At the LDA level, the (1 0 0) surface of TaAs (tantalum arsenide) in #109 (t_film = 6.8 Å) shows an average nearest-neighbor distance ⟨dNN⟩ of 2.535 Å, a film thickness (nucleus to nucleus) of 5.549 Å and a separation of the closest pair of atoms of 2.441 Å.

At the PET-OMat-S (machine-learned potential) level, the (001) surface of ScAg2 in I4/mmm (17.9 Å film) shows a γ_surf of 1.20 J m⁻².

According to PET-OMAD-S (machine-learned potential), Al2CS in #166 (remark: without LO-TO splitting) has a highest Γ-point phonon frequency of 548 1/cm.

At the PET-MAD-S 1.6 (machine-learned potential) level, CuIn2PS2 in #119 shows an atomic volume of 22.6 Å^3/atom.

At the PBEsol level, a 2D form of CdCl2-type nickel iodide in #166 (1-layer-thick film) (remark: not the ground state) shows a valence band maximum below the vacuum level of 5.14 eV.

At the PBEsol level, HfZr2N3(0 1 0) surface in #71 (t_film = 6.8 Å) shows an average nearest-neighbor distance ⟨dNN⟩ of 2.199 Å, a film thickness (nucleus to nucleus) of 4.722 Å and a separation of the closest pair of atoms of 2.120 Å.

According to PET-MAD-S 1.6 (machine-learned potential), HfZrSiGe in #31 has a bulk modulus of 128 GPa.

At the PBE0@PBE level, the (110) surface of GeSi2 in C2/m (11.1 Å film, hydrogen-capped) shows an electron affinity χ of 3.03 eV.

According to PBE, the (001) surface of AlPO4 in P21 (9.0 Å film) has a γ_surf of 0.89 J m⁻².

At the PBEsol level, Sr2ZrHfO6 in #87 shows an atomic volume of 13.5 Å^3/atom.

According to PBE, a neutral Sc vacancy defect (v_Sc) (site 1 of 3) in Sc3Zn2InO8 in #8 (supercell size: 28 atoms, reference: pure elements) (remark: doubtful: it includes the strain energy of another functional's geometry) has an energy of formation of 12.06 eV.

At the r2SCAN level, a neutral Zr vacancy defect (v_Zr) in Zr3TiC4 in #221 (supercell size: 32 atoms, reference: pure elements) shows an energy of formation of 9.46 eV.